CaSc2Zn3 in P4/mmm was studied in r2SCAN, where its spectral width of the indefinite-permittivity range equals 0.00 eV and its mean interband ε″ (800–2500 nm) equals 24. rhombohedral MgIn(BO3)2 in R-3, No. 148 was studied in r2SCAN, where its spectral width of the indefinite-permittivity range equals 0.00 eV and its mean interband ε″ (800–2500 nm) equals 2.4. orthorhombic Mg11Cu4Zn9 in Cmmm, No. 65 was studied in r2SCAN, where its spectral width of the indefinite-permittivity range equals 0.00 eV and its mean interband ε″ (800–2500 nm) equals 68. SrRhZn11 in C2/m was studied in r2SCAN, where its spectral width of the indefinite-permittivity range equals 0.00 eV and its mean interband ε″ (800–2500 nm) equals 59. Within r2SCAN, YZr2 in Cmcm is found to have a spectral width of the indefinite-permittivity range of 0.00 eV and a mean interband ε″ (800–2500 nm) of 39. orthorhombic Nb3Mo2Ru in Cmmm, No. 65 was studied in r2SCAN, where its spectral width of the indefinite-permittivity range equals 0.00 eV and its mean interband ε″ (800–2500 nm) equals 45. Nb2P in Pnma was studied in r2SCAN, where its spectral width of the indefinite-permittivity range equals 0.00 eV and its mean interband ε″ (800–2500 nm) equals 51. orthorhombic Ac2Pd2Au in Cmmm, No. 65 was studied in r2SCAN, where its spectral width of the indefinite-permittivity range equals 0.00 eV and its mean interband ε″ (800–2500 nm) equals 30. rhombohedral TiAgB in R-3m, No. 166 was studied in r2SCAN, where its spectral width of the indefinite-permittivity range equals 0.00 eV and its mean interband ε″ (800–2500 nm) equals 50. monoclinic Mg8RhAg2 in C2/m, No. 12 was studied in r2SCAN, where its spectral width of the indefinite-permittivity range equals 0.00 eV and its mean interband ε″ (800–2500 nm) equals 40. YMgInSn in Pmmm was studied in r2SCAN, where its spectral width of the indefinite-permittivity range equals 0.00 eV and its mean interband ε″ (800–2500 nm) equals 28. orthorhombic YNiZn2 in Cmcm, No. 63 was studied in r2SCAN, where its spectral width of the indefinite-permittivity range equals 0.00 eV and its mean interband ε″ (800–2500 nm) equals 34. Within r2SCAN, Y2Ni4IrGe3 in P-4m2 is found to have a spectral width of the indefinite-permittivity range of 0.00 eV and a mean interband ε″ (800–2500 nm) of 34. Within r2SCAN, orthorhombic Ba3In9Sn2 in Immm, No. 71 is found to have a spectral width of the indefinite-permittivity range of 0.00 eV and a mean interband ε″ (800–2500 nm) of 47. orthorhombic Ca2Ga3Al in Fmmm, No. 69 was studied in r2SCAN, where its spectral width of the indefinite-permittivity range equals 0.00 eV and its mean interband ε″ (800–2500 nm) equals 11. Within r2SCAN, monoclinic Y3Ni4Ga2 in C2/m, No. 12 is found to have a spectral width of the indefinite-permittivity range of 0.00 eV and a mean interband ε″ (800–2500 nm) of 38. Within r2SCAN, tetragonal Fe2Pt3Au in P4/mmm, No. 123 is found to have a spectral width of the indefinite-permittivity range of 0.00 eV and a mean interband ε″ (800–2500 nm) of 28. Within r2SCAN, monoclinic Pd2Zn6Al in C2/m, No. 12 is found to have a spectral width of the indefinite-permittivity range of 0.00 eV and a mean interband ε″ (800–2500 nm) of 39. monoclinic Sc4Pd2In5 in P2/m, No. 10 was studied in r2SCAN, where its spectral width of the indefinite-permittivity range equals 0.00 eV and its mean interband ε″ (800–2500 nm) equals 41. tetragonal Sr2AgIn7 in P-4m2, No. 115 was studied in r2SCAN, where its spectral width of the indefinite-permittivity range equals 0.00 eV and its mean interband ε″ (800–2500 nm) equals 31. orthorhombic Ca3Cu4Ge4 in Immm, No. 71 was studied in r2SCAN, where its spectral width of the indefinite-permittivity range equals 0.00 eV and its mean interband ε″ (800–2500 nm) equals 26. Within r2SCAN, Ca2MgPt3Zn4 in P-4m2 is found to have a spectral width of the indefinite-permittivity range of 0.00 eV and a mean interband ε″ (800–2500 nm) of 46. Within r2SCAN, Zr5Mn4In in P4/mmm is found to have a spectral width of the indefinite-permittivity range of 0.00 eV and a mean interband ε″ (800–2500 nm) of 43. Within r2SCAN, YNi4B in P6/mmm is found to have a spectral width of the indefinite-permittivity range of 0.00 eV and a mean interband ε″ (800–2500 nm) of 46. Pd8TeSe2 in C2/m was studied in r2SCAN, where its spectral width of the indefinite-permittivity range equals 0.00 eV and its mean interband ε″ (800–2500 nm) equals 40. SrEuTl2 in P4/mmm was studied in r2SCAN, where its spectral width of the indefinite-permittivity range equals 0.00 eV and its mean interband ε″ (800–2500 nm) equals 30. orthorhombic Ni8SiP2 in Immm, No. 71 was studied in r2SCAN, where its spectral width of the indefinite-permittivity range equals 0.00 eV and its mean interband ε″ (800–2500 nm) equals 47. Within r2SCAN, monoclinic SrPtAl11 in C2/m, No. 12 is found to have a spectral width of the indefinite-permittivity range of 0.00 eV and a mean interband ε″ (800–2500 nm) of 80. rhombohedral Sr4Au2Zn in R-3m, No. 166 was studied in r2SCAN, where its spectral width of the indefinite-permittivity range equals 0.00 eV and its mean interband ε″ (800–2500 nm) equals 26. Within r2SCAN, tetragonal Y2Sn3Sb in I4_1/amd, No. 141 is found to have a spectral width of the indefinite-permittivity range of 0.00 eV and a mean interband ε″ (800–2500 nm) of 42. Within r2SCAN, BaMgAu2 in Pnma is found to have a spectral width of the indefinite-permittivity range of 0.00 eV and a mean interband ε″ (800–2500 nm) of 35. Sr2Pd3Ge4Si in P-4m2 was studied in r2SCAN, where its spectral width of the indefinite-permittivity range equals 0.00 eV and its mean interband ε″ (800–2500 nm) equals 40.